First-principles data

compound; space group; case; expt.; method; remark; result
Hf₃Zr₂S₁₀; C2/m; -; -; PBE+D3(BJ); -; directionally averaged hole effective mass (harmonic mean) 0.647 m_e
mullite-type Bi₂Al₄O₉; -; -; -; GGA-PBE; doubtful; directionally averaged hole effective mass (harmonic mean) 2.124 m_e
Cs₂PtC₂; P-3m1; -; -; GLLB-SC; doubtful; directionally averaged hole effective mass (harmonic mean) 0.529 m_e
Ga₂NP; P-4m2; -; -; GGA-PBEsol; doubtful; directionally averaged hole effective mass (harmonic mean) 0.172 m_e
KLuS₂; R-3m; -; -; WC; -; directionally averaged hole effective mass (harmonic mean) 0.475 m_e
Li2CdSiTe4; I-4; +4.5% shear strain between [100] and [001]; -; PW91; -; directionally averaged hole effective mass (harmonic mean) 0.417 m_e
In2Si2O7; C2/m; +1.2% uniaxial strain along [100]; -; PBE+D3; doubtful; directionally averaged hole effective mass (harmonic mean) 3.108 m_e
ScInN₂; P3m1; -; -; GGA-PBEsol; doubtful; directionally averaged hole effective mass (harmonic mean) 0.589 m_e
rutile TiO₂; -; -1.6% uniaxial strain along [001]; unstrained TiO2 (anatase, I41/amd): hole mass 0.8 m_e; GFN1-xTB (tight binding); -; "directionally averaged hole effective mass (harmonic mean) 0.890 m_e; elastic strain energy 1.990 meV atom⁻¹; uniaxial stress (tension positive) -4.331 GPa"
MgZn₄S₄Se; R3m; +3% uniaxial strain along [0001]; -; GGA-PBEsol; -; "directionally averaged hole effective mass (harmonic mean) 0.504 m_e; elastic strain energy 6.293 meV atom⁻¹; uniaxial stress (tension positive) 3.334 GPa"
B1 KF; -; -2% uniaxial strain along [001]; -; r2SCAN+D3(BJ)-ATM; doubtful; directionally averaged hole effective mass (harmonic mean) 2.649 m_e
H2SeO3; P1; at 6 GPa; -; PBEsol+D3(BJ); -; directionally averaged hole effective mass (harmonic mean) 1.706 m_e
TlAg₂PS₄; I-42m; -; -; GGA-PBE; doubtful; directionally averaged hole effective mass (harmonic mean) 0.575 m_e
ZrPtS₂Se₂; -; nanosheet, +1.5% uniaxial strain in its plane, at right angles to a shortest lattice vector; -; GFN1-xTB (tight binding); -; "directionally averaged hole effective mass (harmonic mean) 0.909 m_e; elastic strain energy 0.720 meV atom⁻¹; uniaxial stress as force per unit width (positive for tension) 0.403 N/m"
Li₂PNbS₆; R3; -; -; optB88-vdW; doubtful; directionally averaged hole effective mass (harmonic mean) 1.040 m_e
spinel MnGa₂O₄; -; -; -; GGA-PBEsol; doubtful; directionally averaged hole effective mass (harmonic mean) 3.637 m_e
NaScHf₂O₆; I-42m; at 8 GPa; -; GLLB-SC; -; directionally averaged hole effective mass (harmonic mean) 1.234 m_e
Mg2Pb; Fm-3m; at 6 GPa; Mg2Pb (Fm-3m) at ambient pressure: hole mass 0.35 m_e; mBJ; doubtful: the gap is so narrow that the bands may be inverted; directionally averaged hole effective mass (harmonic mean) 0.138 m_e
Zr2GeSiO8; Cmm2; on the lattice of Zr2TiSiO8; -; GGA-PBE; -; directionally averaged hole effective mass (harmonic mean) 2.215 m_e
Zr4N4SO; Cm; -; -; GGA-PBE; -; directionally averaged hole effective mass (harmonic mean) 0.784 m_e
B₂NP; Amm2; at 2 GPa; -; r2SCAN+D3(BJ); doubtful; directionally averaged hole effective mass (harmonic mean) 0.447 m_e
rock-salt NaCl; Fm-3m; -; -; LDA; -; directionally averaged hole effective mass (harmonic mean) 1.159 m_e
Pb₈SSe₄Te₃; Pm; -; -; rev-vdW-DF2; doubtful; directionally averaged hole effective mass (harmonic mean) 0.147 m_e
cubic PbZrO3; Pm-3m; -; -; WC; doubtful; directionally averaged hole effective mass (harmonic mean) 1.639 m_e